mTASK gives Au2GeSe3 (Cmc21) (+1.5% biaxial strain in the (100) plane) a me* of 0.46 m_0.

HSE predicts that S10V4Zr (P-3m1) (biaxial ε∥ = -3%, (0001) plane) has a largest local spin magnetic moment μ_spin of 1.236 μ_B.

SCAN gives AgCu2Ni (P2/m) (biaxial ε∥ = -1%, (100) plane) an average volume per atom of 12.3 Å3/atom.

rMS-RPBEl gives Sc3InGaN5 (Imm2) an average volume per atom of 11.6 Å3/atom.